DFT results

| Compound | Space group | Method | Calculated VBM–CBM gap [eV] |
|---|---|---|---|
| cubic perovskite BaNbO3 | Pm-3m | r²SCAN+rVV10 | 0.0 |